| Compound | Space group | Case | Functional | Remark | Computed bandgap [eV] |
|---|---|---|---|---|---|
| (11-20)-oriented SrGa$_5$ surface | P6/mmm | 11.4 Å thick | HSEsol | - | 0.0 |
| Fe$_2$CoPt$_3$ | P2/m | - | r2SCAN+rVV10 | - | 0.0 |
| CaNiIn$_2$ | Cmcm | - | HSEsol | - | 0.0 |
| (100)-oriented MgSO$_4$ surface | I-4 | 5.2 Å thick | DFT-PBEsol | - | 5.5 |
| Nb$_2$Sn$_3$S$_{10}$ | C2/m | two-dimensional crystal, 1-layer-thick film | DFT-r2SCAN | doubtful: differences from other cells or methods may come from unequal k-meshes, smearings or other settings | 0.2 |
| (100)-oriented Ba$_4$LaO$_5$ surface | I4 | 8.5 Å thick | HSEsol | - | 0.0 |
| (110)-oriented MgIrRhAl surface | F-43m | 6.4 Å thick | DFT-HSE06 | - | 0.0 |
| TiRh$_2$Al | I4/mmm | - | r2SCAN+rVV10 | - | 0.0 |
| (100)-oriented ordered InAs$_{0.2}$Sb$_{0.8}$ surface | Imm2 | 9.1 Å thick | HISS | - | 1.5 |
| LaH$_2$I | R-3m | two-dimensional crystal, 2 monolayers | MGGAC | - | 2.9 |
| FeSb2F8 | C2/m | - | PBEsol+DMFT | doubtful: differences from other cells or methods may come from unequal k-meshes, smearings or other settings | 4.1 |
| NbW | Amm2 | - | DFT-HSE06 | - | 0.0 |
| Mg$_4$Ru$_2$IrAu | C2/m | - | DFT-r2SCAN | - | 0.0 |
| CaNi$_2$Cu$_4$ | I4/mmm | - | DFT (LDA) | - | 0.0 |
| BaGa2Ge2 | I4/mmm | - | DFT-PBEsol | - | 0.0 |
| (100)-oriented Mg$_5$La$_2$Sc surface | I4/mmm | 12.5 Å thick | DFT-PBEsol | - | 0.0 |
| Ba2AuCu | - | (11-20) film, about 9 Å thick, with Pt for the outermost Au | vdW-DF-cx | - | 0.0 |
| RbCaBrI2 | P21/m | (010) surface, 6.9 Å film | HISS | - | 4.7 |
| BaCa$_2$Mg | - | (110)-oriented film, ~12 Å thick, indexed on the ordered crystal's axes, outermost Ca replaced by La | DFT-HSE06 | - | 0.0 |
| Li6Ac2AsP3 | Cm | - | DFT-HSE06 | - | 1.2 |
| ZrSnS$_3$Se | Pmn2$_1$ | two-dimensional crystal, 5 monolayers | HISS+SOC | - | 0.8 |
| Ni4Zn | - | (110) film, about 12 Å thick ({210} on the underlying cubic axes) | BEEF-vdW | - | 0.0 |
| ScAlTaNbO8 | Cm | - | DFT (LDA) | - | 3.3 |
| GaAl$_2$Te$_3$ | C2/m | two-dimensional crystal, 2 monolayers | HISS | - | 2.5 |